We ran WC on FeK3O2 (P4_12_12) and found that its largest single-site spin moment (m_max) is 2.731 μ_B. We ran HSE06 on the (100) face of CdO3V (Pnma) (14.3 Å thick) and found that its largest single-site spin moment (m_max) is 0.783 μ_B. When the (010) face of MnNaO4Rb2 (P2_1/m) (5.9 Å thick) is calculated with HSEsol, the largest single-site spin moment (m_max) is 1.632 μ_B. When FeO6Rb2Se2 (R-3m) is calculated with PBEsol, the largest single-site spin moment (m_max) is 3.493 μ_B. When K8CoCuP4 (P2/m) is calculated with PBEsol, the largest single-site spin moment (m_max) is 1.707 μ_B and the mixing enthalpy with respect to R-3m K4CuP2 and R-3m K4CoP2 is -4.941 meV atom⁻¹. We ran PBEsol+U on Br6CsKU (F-43m) and found that its largest single-site spin moment (m_max) is 2.118 μ_B. We ran LAK on CaFeO6Te (P312) and found that its largest single-site spin moment (m_max) is 1.872 μ_B. When the (010) face of O3SrV (P2_1/m) (4.0 Å thick) is calculated with PBEsol, the largest single-site spin moment (m_max) is 0.712 μ_B.